Crystal & Case & Method & Remark & Thermochemical reaction threshold ΔE(0 K) [eV] \\
\hline
gas-phase dissociative ionization e⁻ + W(NtBu)2(NMe2) → W(NtBu)(NMe2)⁺ + NtBu + 2 e⁻ & - & r2SCAN-D4//ωB97X-D3(BJ) & not checked against measurements; a ground state's spin is unsure & 11.79 \\
OH⁻ + Ta(OH) fragmentation channel in DEA to gaseous Ta(OH)₂ & - & r2SCAN-D4//ωB97X-D3(BJ) & not checked against measurements; a ground state's spin is unsure & 4.45 \\
dissociative ionization of gaseous C₂F₃I into C₂F₃ + I⁺ + 2 e⁻ by electron impact & parent molecule: trifluoroiodoethylene & r2SCAN-D4//ωB97X-D3(BJ) & - & 13.16 \\
reaction ScOCl(g) + e⁻ → ScCl⁻(g) + O(g) & - & r2SCAN-D4//ωB97X-D3(BJ) & not checked against measurements & 6.22 \\
gas-phase dissociative electron attachment e⁻ + Se(NMe2)(OH) → Se(OH)⁻ + NMe2 & - & B2GP-PLYP-D3(BJ)//ωB97X-D3(BJ) & not checked against measurements & 0.55 \\
polar dissociation of an isolated SeOCl₂ molecule to SeCl₂⁺ and O⁻ by electron impact & - & r2SCAN-D4//ωB97X-D3(BJ) & not checked against measurements & 11.53 \\
electron-impact ion-pair formation from gas-phase TiH₃Cl giving rearranged TiH₃⁺ and Cl⁻ & - & B2GP-PLYP-D3(BJ)//ωB97X-D3(BJ) & not checked against measurements & 7.99 \\
the gas-phase dissociative ionization e⁻ + ClF3 → ClF2 + F⁺ + 2 e⁻ & - & B2GP-PLYP-D3(BJ)//ωB97X-D3(BJ) & not checked against measurements & 19.22 \\
gas-phase dissociative ionisation to a cation made up of loosely bound fragments (GeH₂(C₂H₄) + e⁻ → GeH₂⁺ + C₂H₄ + 2e⁻) & - & B2GP-PLYP-D3(BJ)//ωB97X-D3(BJ) & not checked against measurements & 9.52 \\
gas-phase ion-pair formation e⁻ + GeMe3(OSiH3) → GeMe3⁺ + SiH3O⁻ + e⁻ & - & ωB97M-V//ωB97X-D3(BJ) & not checked against measurements & 7.86 \\
gas-phase dissociative electron attachment e⁻ + Si(NEt2)(OMe)3 → Si(NEt2)(OMe)2⁻ + OCH3 & - & B2GP-PLYP-D3(BJ)//ωB97X-D3(BJ) & not checked against measurements & 4.04 \\
polar dissociation of an isolated BFCl molecule to BCl⁺ and F⁻ by electron impact & - & ωB97M-V//ωB97X-D3(BJ) & not checked against measurements & 11.90 \\
gas-phase dissociative ionization e⁻ + As(OEt)3 → As(OEt)2⁺ + OEt + 2 e⁻ & - & ωB97M-V//ωB97X-D3(BJ) & not checked against measurements; a structure keeps a stray imaginary mode & 9.99 \\
dissociative electron capture by gaseous SiF₂BrI to give SiFBrI + F⁻ & - & ωB97M-V//ωB97X-D3(BJ) & not checked against measurements & 3.22 \\
the gas-phase dissociative ionization e⁻ + Mn(MeCp)(CO)3 → Mn(MeCp)(CO)2 + CO⁺ + 2 e⁻ & - & ωB97M-V//ωB97X-D3(BJ) & the double hybrid and the other functionals disagree; a ground state's spin is unsure & 16.04 \\
gas-phase DEA reaction e⁻ + BN → N + B⁻ & parent molecule: boron mononitride & PBE0-D3(BJ)//ωB97X-D3(BJ) & not checked against measurements & 4.25 \\
gas-phase dissociative ionization e⁻ + PHEt → PEt⁺ + H + 2 e⁻ & - & r2SCAN-D4//ωB97X-D3(BJ) & not checked against measurements & 11.25 \\
gas-phase dissociative electron attachment e⁻ + BMe(PH3) → B(PH3)⁻ + CH3 & - & r2SCAN-D4//ωB97X-D3(BJ) & not checked against measurements; a ground state's spin is unsure & 2.84 \\
gas-phase ion-pair formation e⁻ + CF2=CH → CF2⁺ + CH⁻ + e⁻ & parent molecule: 2,2-difluorovinyl radical & PBE0-D3(BJ)//ωB97X-D3(BJ) & not checked against measurements & 15.03 \\
gas-phase ion-pair formation e⁻ + Me2SO2 → CH3SO2CH2⁺ (rearranged) + H⁻ + e⁻ & parent molecule: dimethyl sulfone & B2GP-PLYP-D3(BJ)//ωB97X-D3(BJ) & not checked against measurements & 11.33 \\
the gas-phase ion-pair formation e⁻ + C2F2 → C2F⁺ + F⁻ + e⁻ & parent molecule: difluoroacetylene & B2GP-PLYP-D3(BJ)//ωB97X-D3(BJ) & not checked against measurements & 13.22 \\
the gas-phase dissociative ionization e⁻ + WO2(OMe) → WO2⁺ + OCH3 + 2 e⁻ & - & ωB97M-V//ωB97X-D3(BJ) & not checked against measurements & 13.68 \\
the gas-phase dissociative electron attachment e⁻ + TaMe2 → TaMe + CH3⁻ & - & B2GP-PLYP-D3(BJ)//ωB97X-D3(BJ) & not checked against measurements; spin-contaminated & 3.07 \\
gas-phase dissociative ionization e⁻ + SeCl(NEtMe) → SeCl⁺ + NEtMe + 2 e⁻ & - & B2GP-PLYP-D3(BJ)//ωB97X-D3(BJ) & not checked against measurements & 11.62 \\
the gas-phase ion-pair formation e⁻ + SnH2Ph → SnHPh⁺ + H⁻ + e⁻ & - & PBE0-D3(BJ)//ωB97X-D3(BJ) & not checked against measurements & 9.05 \\
Cl-atom loss on electron ionization of gaseous TaCl₅(PH₃) (products: TaCl₄(PH₃)⁺ + Cl + 2 e⁻) & - & r2SCAN-D4//ωB97X-D3(BJ) & not checked against measurements & 10.46 \\
Fe⁻ formation from gaseous Fe(PF₃) by electron attachment with loss of neutral PF₃ & - & CCSD(T)//ωB97X-D3(BJ) & not checked against measurements; a ground state's spin is unsure & -0.08 \\
gas-phase dissociative electron attachment e⁻ + AlMePh → AlPh + CH3⁻ & - & PBE0-D3(BJ)//ωB97X-D3(BJ) & not checked against measurements & 2.05 \\
gas-phase ion-pair formation e⁻ + TeMe(vinyl) → Te(vinyl)⁻ + CH3⁺ + e⁻ & - & CCSD(T)//ωB97X-D3(BJ) & not checked against measurements & 10.07 \\
gas-phase dissociative ionization e⁻ + Hf(NMe2)2(OH)2 → Hf(NMe2)2(OH) + OH⁺ + 2 e⁻ & - & PBE0-D3(BJ)//ωB97X-D3(BJ) & not checked against measurements & 18.48 \\
dissociative ionization of gaseous TaI₄ into TaI₃ + I⁺ + 2 e⁻ by electron impact & - & PBE0-D3(BJ)//ωB97X-D3(BJ) & not checked against measurements; includes a large, rough spin-orbit shift; a ground state's spin is unsure & 13.54 \\
dissociative ionization of gaseous TeCl₃ into TeCl₂ + Cl⁺ + 2 e⁻ by electron impact & - & PBE0-D3(BJ)//ωB97X-D3(BJ) & not checked against measurements & 14.73 \\